DFT results

RPBE on rescaled r²SCAN geometries (VASP) predicts that Si on Sc's site at the coherent twin boundary on (111) in Al3Sc (Pm-3m) (mirror twin) (remark: not checked against measurements; the reference site may not be converged) has an E_seg at the site nearest the fault plane, negative for binding of -0.127 eV. r²SCAN (VASP) gives Bi on N's site at the intrinsic stacking fault on (111) in AlN (F-43m) (q = 0) (remark: not checked against measurements) an E_seg at the site nearest the fault plane, negative for binding of 0.350 eV, a segregation energy at the lowest-energy site near the fault (negative = bound) of -0.169 eV and a change in the fault energy per 1% of sites (of the N sites, estimated for a dilute random solution) of -1.1 mJ/m².